Computed values

Task: estimate the rev-vdW-DF2 result for ordered MoTe1.75S0.25 [Cm, #8] (-3% biaxial strain in the (001) plane) (remark: doubtful).
Answer: strain energy E_s 15.38 meV/atom

Task: estimate the PBE+D3(BJ) result for Li2P3 [C2/m, #12] (at 3 GPa).
Answer: atomic volume 16.8 A^3/atom